## Mo(110), with half a layer of O in threefold hollows (2×1), then modified (added Cl: 3.6 per nm²), recoil ejection of Cl from the surface, kick along the outward normal to the Cl atom, which has 3 Cl-Mo bonds to the surface and is outermost, 1.12 nm² cell at 0 K, one trajectory after a recoil of 4.289 eV
r2SCAN molecular dynamics results
force pulling the Cl back (at 10.69 fs): 2.12 eV/Å
force pulling the Cl back (at 23.83 fs): 2.06 eV/Å
force pulling the Cl back (at 40.06 fs): 1.48 eV/Å
force pulling the Cl back (at 58.06 fs): 0.89 eV/Å
force pulling the Cl back (at 82.06 fs): 0.37 eV/Å